scalar-relativistic Hartree-Fock run on scandium–hafnium neutral-atom pair in isolation, lowest electronic state found, spin-unrestricted (remark: unlike r2SCAN's) finished: number of spin-up minus spin-down electrons with the atoms 1.6 Å apart = 5, number of spin-up minus spin-down electrons with the atoms 2.2 Å apart = 3
scalar-relativistic r²SCAN run on aluminum–copper neutral-atom pair in isolation, lowest electronic state found, spin-unrestricted finished: number of spin-up minus spin-down electrons with the atoms 1.2 Å apart = 2, number of spin-up minus spin-down electrons with the atoms 1.3 Å apart = 2, number of spin-up minus spin-down electrons with the atoms 1.4 Å apart = 2, number of spin-up minus spin-down electrons with the atoms 1.5 Å apart = 0.00, number of spin-up minus spin-down electrons with the atoms 1.6 Å apart = 0.00, number of spin-up minus spin-down electrons with the atoms 1.8 Å apart = 0.00
scalar-relativistic ωB97M-V run on an isolated pair of neutral Ti and W atoms, lowest electronic state found, spin-unrestricted (remark: unlike r2SCAN's) finished: number of spin-up minus spin-down electrons with the atoms 1.8 Å apart = 2
scalar-relativistic ωB97M-V run on silver–lead neutral-atom pair in isolation, lowest electronic state found, spin-unrestricted (remark: unlike r2SCAN's) finished: number of spin-up minus spin-down electrons with the atoms 0.6 Å apart = 3
scalar-relativistic Hartree-Fock run on chromium–ruthenium neutral-atom pair in isolation, lowest electronic state found, spin-unrestricted (remark: unlike r2SCAN's) finished: number of spin-up minus spin-down electrons with the atoms 0.45 Å apart = 2
scalar-relativistic r²SCAN run on an isolated pair of neutral H and P atoms, lowest electronic state found, spin-unrestricted finished: number of spin-up minus spin-down electrons with the atoms 0.6 Å apart = 2, number of spin-up minus spin-down electrons with the atoms 0.7 Å apart = 2, number of spin-up minus spin-down electrons with the atoms 0.8 Å apart = 2, number of spin-up minus spin-down electrons with the atoms 0.9 Å apart = 2, number of spin-up minus spin-down electrons with the atoms 1 Å apart = 2, number of spin-up minus spin-down electrons with the atoms 1.1 Å apart = 2
scalar-relativistic r²SCAN run on an isolated pair of neutral Cl and Cs atoms, lowest electronic state found, spin-unrestricted (remark: spin-contaminated, so the true ground state's may differ) finished: number of spin-up minus spin-down electrons with the atoms 0.3 Å apart = 2
scalar-relativistic r²SCAN run on an isolated pair of neutral Ne and Lu atoms, lowest electronic state found, spin-unrestricted finished: number of spin-up minus spin-down electrons with the atoms 0.25 Å apart = 1, number of spin-up minus spin-down electrons with the atoms 0.3 Å apart = 1, number of spin-up minus spin-down electrons with the atoms 0.35 Å apart = 1, number of spin-up minus spin-down electrons with the atoms 0.4 Å apart = 1, number of spin-up minus spin-down electrons with the atoms 0.45 Å apart = 1, number of spin-up minus spin-down electrons with the atoms 0.5 Å apart = 1